Calculated properties

Formula, Symmetry, System, Method, Mean atomic volume [Å3/atom]
AgAsCaS4, "C2, monoclinic", -, DFT (r2SCAN), 26.2
AlGa7S8, "P3m1, trigonal", -, r²SCAN+D3(BJ), 21.5
SbOBr, P4/nmm, -, r²SCAN+D3(BJ), 19.7
Ge3Se2Sn2Te3, "Imm2, orthorhombic", +1.5% axial strain in the [001] direction, PET-OMat-S (machine-learned potential), 28.8